Simulation summary

With rev-vdW-DF2, we obtain for Mg4BC (space group P3m1, No. 156) (remark: doubtful: it includes the strain energy of another functional's geometry) an energy relative to the composition-weighted average of Mg2B and Mg2C in their P-3m1 forms of -156.7 meV atom⁻¹.